DFT results

r2SCAN predicts that AgSnTeI (P3m1) has a magnetization M of 0.00 Bohr magnetons per atom. r2SCAN predicts that Y2O3 (Pbcn) has a magnetization M of 0.00 Bohr magnetons per atom.